Simulation summary

compound; system; functional; remark; energy of the crystal that it was cut from relative to the bulk monoclinic (P21/c) phase [meV per cation]
polar o-phase (Pca21) ZrO2 (100) film with 6 layers of metal ions and vacuum on both sides; peroxide-type oxygen adsorption on both sides, 1 O per side per 26 Å² cell, polar c-axis; PBEsol on r²SCAN+rVV10 geometries; not checked against measurements; 52.3
freestanding (112)-oriented tetragonal HfO2 (P42/nmc) thin film with a thickness of 10 cation layers; hkl relative to a 3.6 Å × 3.6 Å × 5.2 Å cell, unpassivated; r²SCAN on r²SCAN+rVV10 geometries; not checked against measurements; 147.5
polar o-phase (Pca21) Hf0.5Zr0.5O2 (111) film with 5 layers of metal ions and vacuum on both sides; spontaneous polarization along c, Hf/Zr/Hf/Zr plane sequence, top and bottom surfaces each with 5 H2O added per 45 Å²; one-shot HSE06 on r²SCAN+rVV10 orbitals and geometries; not checked against measurements; 66.1